First-principles data

r2SCAN meta-GGA run on NbCuSi [P4/nmm, No. 129] finished: mean Bader basin volume (Nb) = 14.8 Å³, mean Bader basin volume (Cu) = 11.7 Å³, mean Bader basin volume (Si) = 15.3 Å³